DFT results

compound  case  method  remark  migration barrier into a neighboring Cu vacancy [eV]
substitutional Ta on the Cu site in amorphous Cu50Ta50  average over sites  r2SCAN  not checked against measurements; a learned potential made the glass; only 1 site gave a value; sites were chosen for an easy hop of the host's atom  0.71
substitutional Ag on the Cu site in amorphous Cu50Zr50  average over sites  r2SCAN  not checked against measurements; a learned potential made the glass; only 1 site gave a value; sites were chosen for an easy hop of the host's atom  1.59
substitutional Mo on the Cu site in amorphous Cu50Zr50  average over sites  PBEsol on r2SCAN geometries  not checked against measurements; a learned potential made the glass; some hops end in hardly any well; only 2 sites gave a value; sites were chosen for an easy hop of the host's atom  0.88
substitutional Ru on the Cu site in amorphous Cu50Zr50  average over sites  RPBE on r2SCAN geometries  not checked against measurements; a learned potential made the glass; some hops end in hardly any well; only 2 sites gave a value; sites were chosen for an easy hop of the host's atom  1.13
substitutional Mg on the Cu site in amorphous Cu50Ta50  average over sites  r2SCAN  not checked against measurements; a learned potential made the glass; only 1 site gave a value; sites were chosen for an easy hop of the host's atom  0.88